formula, space group, theory, remark, magnetic moment [Bohr magnetons per atom]
CrPt₅, #123, DFT (r2SCAN), "doubtful: the cells may differ in a second way, such as a distortion that only some of them made, so their differences needn't come from the stated change", 0.39
Rb₂Se₅V, #5, DFT (r2SCAN), not the ground state, 0.12